DFT results

- Ca3PCl3 in Pm-3m: DFT (PBE) CBM effective mass 0.47 m_0
- Rb2NaSbCl6 in Fm-3m, on the lattice of Rb2CuSbCl6: DFT (r2SCAN) CBM effective mass 0.57 m_0
- InCl3, two-dimensional (2D) nanosheet, on the lattice of InBr3: rSCAN CBM effective mass 0.80 m_0
- Hf2SrBaO6 in P4/mmm, no. 123, +2% uniaxial strain along [001]: GLLB-SC CBM effective mass 0.57 m_0
- Ge3Si3N8 in C2, no. 5: DFT (PBEsol) CBM effective mass 0.37 m_0
- Al2CS in P3m1, no. 156: PBEsol+D3 CBM effective mass 0.37 m_0
- SnSi4C5 in R3m, no. 160, +1.5% biaxial strain in the (0001) plane: DFT (LDA) CBM effective mass 0.35 m_0
- AuNa5O2S in P4/mmm, no. 123: DFT (PBE) CBM effective mass 0.47 m_0
- HfP2S6 in Fdd2, no. 43: DFT (LDA) (remark: doubtful) CBM effective mass 1.70 m_0
- ZrHfO4 in I41/a, no. 88: optB88-vdW CBM effective mass 0.85 m_0
- Zn2SnMgO4 in P-42m, no. 111, +1.6% uniaxial strain along [001], other dimensions held: DFT (PBEsol) (remark: doubtful) CBM effective mass 0.41 m_0
- MoSeTe, two-dimensional (2D) nanosheet, +0.75% uniaxial strain in its plane, at right angles to a shortest lattice vector: rSCAN CBM effective mass 0.55 m_0